Computed values

PBEsol gives a neutral Ni antisite on the Pd site in FeMnNiPd [Cm, monoclinic] (calculated in a cell of 32 atoms) an average outward displacement of the defect's nearest neighbors of -0.034 angstrom and a greatest distance moved by any host atom of 0.043 angstrom. GW (G0W0@r2SCAN) gives a neutral Te vacancy defect (site 1 of 3) in Hg₃MgTe₄ [Pmn2₁, orthorhombic] (calculated in a cell of 32 atoms) a calculated largest gap near E_F of 1.200 eV and a calculated gap between the highest occupied and lowest unoccupied levels of 1.200 eV. PBEsol gives a Hg dopant on an In site in CrInO₂ [R3̄m, rhombohedral] (1/7 substitution) a substitution energy E_sub of 0.33 eV. PBEsol gives NaLi2Nb3Rh3In3 [Imm2] a volume of 15.9 Å³/atom. HSE06 gives a (100)-oriented Ni₂Pt surface [C2/m, monoclinic] (15.4-Å-thick slab) a calculated VBM–CBM gap of 0.00 eV. PBEsol predicts that the (11-20) surface of MgLa2MnO6 [R-3] (8.2 Å film) has an ionization energy of 5.42 eV. r2SCAN+D3(BJ) gives a neutral Cd vacancy (site 1 of 2) in Cd2Zn4SeTe5 [P3m1] (36-atom cell) (remark: doubtful: the moment doesn't fit the electron count, so bands are partly filled on this k-mesh) a net spin magnetization integrated over the cell of 0.625 μB and a largest atomic spin magnetic moment of 0.084 μB. r²SCAN gives a (110)-oriented AgMgSn surface [I4/mmm, tetragonal] (6.8-Å-thick slab) a vacuum work function of 4.20 eV. HSEsol+SOC gives a (100)-oriented Ga₃In₂P₅ surface [I4̄m2, tetragonal] (5.9-Å-thick slab) a calculated VBM–CBM gap of 0.92 eV. As measured, Ga0.6In0.4P (alloy, F-43m) has a band gap of 1.85 eV (approximate; 30-35 nm film made by In ion implantation of GaP(111) and annealing). PBEsol gives a (001)-oriented film of BaCuSe₃Sn (with a thickness of about 9 Å, orientation given in the ordered crystal's own axes) a cell length a of 4.133 angstrom, a b lattice parameter of 8.808 angstrom, a mean nearest-neighbor separation of 2.663 angstrom and a thickness excluding van der Waals radii of 6.197 angstrom. HSE06 gives Al₅As₂Ga₂P₅ [Cm, monoclinic] a calculated largest gap near E_F of 2.081 eV and a calculated gap between the highest occupied and lowest unoccupied levels of 2.081 eV. r2SCAN-L predicts that a (100)-oriented film of AgHfZn (approximately 8 Å thick, indexed in the ordered unit cell, with Au on the outermost Ag sites) has a vacuum work function of 3.96 eV.